compound	symmetry	case	functional	remark	result
WSn2SiO8	#160	-	DFT-PBEsol	-	harmonic mean of the directional hole effective masses 3.146 m₀
perovskite RbMnF3	Pm-3m	-4.5% biaxial strain in the (001) plane, other dimensions held	DFT-PBEsol	doubtful	harmonic mean of the directional hole effective masses 2.347 m₀; elastic strain energy 39.33 meV atom⁻¹
ordered Ti0.5Zr0.5O2	#59	same cell size and shape as HfZrO4	DFT (LDA)	doubtful	harmonic mean of the directional hole effective masses 1.485 m₀
Zn2SiGeN4	#7	(001) plane strained biaxially by +2%	DFT-PBEsol	-	harmonic mean of the directional hole effective masses 1.082 m₀; elastic strain energy 10.04 meV atom⁻¹; average in-plane stress (σ_xx + σ_yy)/2 (tensile > 0) 7.492 GPa
Sn2ScKO6	#38	-	DFT (r2SCAN)	-	harmonic mean of the directional hole effective masses 1.578 m₀
MoSSe	P-6m2	-2.25% biaxial strain in the (0001) plane, other dimensions held	DFT (LDA)	-	harmonic mean of the directional hole effective masses 0.947 m₀; elastic strain energy 16.74 meV atom⁻¹; average in-plane stress (σ_xx + σ_yy)/2 (tensile > 0) -6.720 GPa
SnC	#186	-	DFT-PBE	-	harmonic mean of the directional hole effective masses 0.229 m₀
ordered AlAs0.5Sb0.5	#216	-1.5% (001) biaxial strain, out-of-plane dimension fixed	DFT-PBE	-	harmonic mean of the directional hole effective masses 0.205 m₀